Calculated properties

Crystal & Case & Functional & Remark & Shortest bond length W-Cl [Å] & Longest bond length W-Cl [Å] & Shortest bond length W-Mo (to the surface) [Å] & Longest bond length W-Mo (to the surface) [Å] & Height above the adsorbate-free surface's top heavy atom [Å] \\
\hline
bare (110)-oriented molybdenum surface & W atom (in Cl2W; bonded to 2 Cl, and to 4 Mo of the surface) of reacted WCl6 (split into Cl2W (on Mo) and 4 × Cl (on Mo)), adsorption density 0.89 nm⁻² & r2SCAN+rVV10 & other products may be lower & 2.28 & 2.52 & 2.47 & 3.06 & 1.9 \\